B3LYP-D4/C-PCM with no outer waters predicts that [NbO(O2)(OH)(H2O)3] (solvent: water) (distorted pentagonal bipyramidal, singlet, ligand bound by 2 O; ligand, in any protonation state: peroxide) has an O–H distance for the bond involving the most positive hydrogen atom of 0.972 Å, a zero-point vibrational energy of 248.7 kJ/mol and a Nb coordination number of 7.
B3LYP-D4/C-PCM with no outer waters predicts that [Zn(NCS)(H2O)5]⁺ in aqueous solution (octahedral, singlet, ligand bound by 1 N; ligand, in any protonation state: thiocyanate) has an O–H distance for the bond involving the most positive hydrogen atom of 0.971 Å, a zero-point vibrational energy of 345.4 kJ/mol and a Zn coordination number of 6.
B3LYP-D4/C-PCM with no outer waters predicts that the [CuF3(OH)]²⁻ anion in water (square planar, doublet) has an O–H distance for the bond involving the most positive hydrogen atom of 0.969 Å, a zero-point vibrational energy of 44.4 kJ/mol and a Cu coordination number of 4.
B3LYP-D4/C-PCM with no outer waters predicts that the dication [Ga(C5H7O2)(H2O)4]²⁺ in water (octahedral, singlet, ligand bound by 2 carbonyl O; ligand, in any protonation state: acetylacetonate) has an O–H distance for the bond involving the most positive hydrogen atom of 0.973 Å, a zero-point vibrational energy of 559.8 kJ/mol and a Ga coordination number of 6.
B3LYP-D4/C-PCM with no outer waters predicts that the [NiF4(H2O)2]²⁻ anion in water (distorted octahedral, triplet) (remark: a species may have a lower form) has an O–H distance for the bond involving the most positive hydrogen atom of 0.970 Å, a zero-point vibrational energy of 142.7 kJ/mol and a Ni coordination number of 6.
B3LYP-D4/C-PCM with no outer waters gives [WO2(HPO4)(OH)(H2O)2]− in water (distorted octahedral, singlet, ligand bound by 1 phosphoryl O, protonated at phosphoryl O; ligand, in any protonation state: phosphate) an O–H distance for the bond involving the most positive hydrogen atom of 0.973 Å, a zero-point vibrational energy of 256.4 kJ/mol and a W coordination number of 6.
B3LYP-D4/C-PCM with no outer waters predicts that aqueous [In(C4H4NO2)(H2O)5]²⁺ (octahedral, singlet, ligand bound by 1 amide N; ligand, in any protonation state: succinimidate) has an O–H distance for the bond involving the most positive hydrogen atom of 0.974 Å, a zero-point vibrational energy of 539.5 kJ/mol and an In coordination number of 6.
B3LYP-D4/C-PCM with no outer waters gives [Ti(C2H3O2)(OH)3(H2O)] (solvent: water) (distorted octahedral, singlet, ligand bound by 2 carboxyl O; ligand, in any protonation state: acetate) an O–H distance for the bond involving the most positive hydrogen atom of 0.971 Å, a zero-point vibrational energy of 296.7 kJ/mol and a Ti coordination number of 6.